Compound	System	Method	Remark	Initial-state Zn 1s core-level binding energy shift relative to the Zn average in the defect-free film [eV]	Zn 1s binding energy shift without final-state effects, relative to the same atom in the absence of the defect [eV]
InGaZnO4 (amorphous, low density, 4.75 g/cm³)	Zn atom (bonded to 3 O and 1 H; to 4 O without the defect; 1.97 Å from the defect) at an O vacancy holding one H (charge +1; as H on metal; the missing O was bonded to 1 In and 3 Zn; nearest metals Zn at 1.9 Å, In at 1.9 Å, Zn at 2.0 Å, Zn at 3.1 Å and Zn at 3.2 Å)	r2SCAN meta-GGA	not checked against measurements; a learned potential made the glass; without the cell's charged background, about 0.2 eV higher per unit of positive charge; with the core hole its sign may differ	0.93	0.71